Calculated properties

[PET-OMat-S (machine-learned potential)] Ca2AgAuP2 (P-6m2, hexagonal) (remark: without LO-TO splitting): highest-frequency Γ mode without LO–TO splitting = 258 cm^-1
[PET-OMat-S (machine-learned potential)] Pt3CuAl4 (R3, rhombohedral): C44 = 54.97 GPa, Voigt-Reuss-Hill Poisson ratio ν_VRH = 0.342, polycrystalline longitudinal sound velocity = 4.768 km s⁻¹, isotropic aggregate V_S = 2.335 km s⁻¹, Debye characteristic temperature from elastic data = 319.6 K
[PW91] Cd7Si (P4/mmm, tetragonal), -0.5% uniaxial deformation along [001]: DOS within ~0.2 eV of E_F = 0.341 states/eV per atom
[LDA] SnGe3Se3Te (Pm, monoclinic) (remark: doubtful): conduction-band effective mass = 0.34 mₑ
[LDA] PbFe2HfO6 (R32, rhombohedral): DOS within ~0.2 eV of E_F = 0.625 states/eV per atom, spin polarisation in the vicinity of the Fermi level = -42.93 %, largest local spin magnetic moment μ_spin = 3.100 Bohr magnetons
[PBEsol] Zr2WSiO8 (R3m), +0.75% uniaxial strain along [0001]: cell volume per atom = 26.0 A^3/atom
[PBEsol] Co2Pd (P-3m1, trigonal), ε_biax = -3% in the (0001) plane: ε_zz (z normal to the (0001) plane) = 2.043 %
[optB88-vdW] AlSiGeNbO8 (I-4m2): theoretical lowest direct band-gap energy E_dir = 3.895 eV
[MACE-MPA-0 (machine-learned potential)] FeNi7 (Fm-3m): cell volume per atom = 11.0 A^3/atom
[PBEsol] In4Ga2As3Sb3 (C2, monoclinic), -1.2% uniaxial deformation along [001]: total energy per atom referenced to zero strain = 0.639 meV/atom, uniaxial normal stress (compression negative) = -0.546 GPa
[PBE] Mn2AlBi (Pmn21, orthorhombic): mass density = 8.073 g cm⁻³, nearest-neighbor distance averaged over all atoms = 2.638 angstrom, length of lattice vector a = 4.280 angstrom, lattice parameter b = 6.102 angstrom, lattice constant c = 5.448 angstrom, average Bi-site bond length (7 nearest neighbors) = 2.977 angstrom
[PBE] In4PAsSb2 (R3m), +2% biaxial strain in the (0001) plane, other dimensions held: theoretical bandgap energy = 0.00 eV
[WC] K2As4S7 (C2/c, monoclinic): theoretical bandgap energy = 1.71 eV
[MACE-MPA-0 (machine-learned potential)] YAuS2O8 (Amm2, orthorhombic): bulk modulus B_0 = 37 GPa
[PET-MAD-S 1.6 (machine-learned potential)] Li2TaNbS6 (R3, rhombohedral): lowest ω_opt(Γ) (< 0 if imaginary) = 80.99 cm^-1
[r²SCAN+rVV10] WMo3Te8 (Pmm2, orthorhombic): mass density = 7.999 g cm⁻³, nearest-neighbor distance averaged over all atoms = 2.724 angstrom, length of lattice vector a = 3.547 angstrom, lattice parameter b = 14.22 angstrom, lattice constant c = 6.145 angstrom, average Te-site bond length (3 nearest neighbors) = 2.725 angstrom
[PET-OMAD-S (machine-learned potential)] Ti4HfCN4 (R3m, rhombohedral), ε_biax = -1.5% in the (0001) plane: cell volume per atom = 9.7 A^3/atom
[MS2] Sr2TiHfO6 (P4/mmm, tetragonal) (remark: doubtful: it includes the strain energy of another functional's geometry): formation energy from the elements = -3.44 eV atom⁻¹
[PBE] CdZn3S2Se2 (P3m1, trigonal): formation energy from the elements = -0.69 eV atom⁻¹
[PBE+U] FeCo3Cu3O8 (R-3m): largest local spin magnetic moment μ_spin = 4.300 Bohr magnetons
[r2SCAN] YC6 (Pm-3m), on the lattice of YB6: DOS within ~0.2 eV of E_F = 0.299 states/eV per atom
[PBE] orthorhombic tridymite (silica) (C2221, orthorhombic), +1% uniaxial deformation along [010]: theoretical bandgap energy = 5.52 eV [measured: unstrained SiO2 (phase not stated): band gap = 9.0 eV (300 K)]
[LDA] KBiO2 (P4mm, tetragonal): hole effective mass (harmonic mean over directions) = 1.374 mₑ
[PET-OMat-S (machine-learned potential)] BaZrNi10 (P6/mmm, hexagonal) (remark: without LO-TO splitting): highest-frequency Γ mode without LO–TO splitting = 342 cm^-1
[RPBE] TaSbO5 (I4mm, tetragonal) (remark: doubtful: it includes the strain energy of another functional's geometry): formation energy from the elements = -1.78 eV atom⁻¹
[rigid-ion Morse (force field)] Mg2SnGeO6 (R3, rhombohedral): cell volume per atom = 10.7 A^3/atom
[PBE] TiWCo6 (P4/mmm, tetragonal): DOS within ~0.2 eV of E_F = 0.953 states/eV per atom
[PBE+D3(BJ)] WMoS2Se2 (Cm) (remark: without LO-TO splitting): highest-frequency Γ mode without LO–TO splitting = 429 cm^-1
[PBEsol] ScYN2 (P4/mmm), on the lattice of ScInN2: bulk modulus B_0 = 249 GPa
[HSE03] MoSe2 (molybdenum diselenide), sheet: conduction band minimum below the vacuum level = 3.71 eV
[WC] NdAuPb (P63/mmc, hexagonal): DOS within ~0.2 eV of E_F = 4.068 states/eV per atom, spin polarisation in the vicinity of the Fermi level = 89.73 %, largest local spin magnetic moment μ_spin = 3.427 Bohr magnetons
[PBE+D3(BJ)] VCl2 (C2/m), -3% biaxial strain in the (001) plane: largest local spin magnetic moment μ_spin = 2.414 Bohr magnetons, total energy per atom referenced to zero strain = 9.923 meV/atom, average in-plane normal stress (+ tensile, − compressive) = -2.555 GPa